Calculated properties

* InGaZnO4 (amorphous, low density, 5.24 g/cm³), hydroxyl's O at interstitial H (charge +1): HSE06 ΔSCF on r2SCAN geometries (remark: a learned potential made the glass; without the cell's charged background, about 0.2 eV higher per unit of positive charge; some sites aren't minima in HSE06; some sites include a lasting rearrangement of the glass) O 1s XPS binding energy shift from the oxygen average of the defect-free film, mean of the 3 sites coordinated to 1 In and 1 Ga 1.68 eV, O 1s ⟨ΔEb⟩ over the 3 sites with bonds to 1 In, 1 Ga and 1 Zn (zero at the mean O binding energy of the film without defects) 2.05 eV, O 1s XPS binding energy shift from the oxygen average of the defect-free film, mean of the 3 sites coordinated to 1 In and 2 Zn 2.12 eV